Simulation summary

crystal	space group	functional	remark	ω_max(Γ) [1/cm]
Ti2N2O	No. 36	MACE-MPA-0 (machine-learned potential)	without LO-TO splitting	743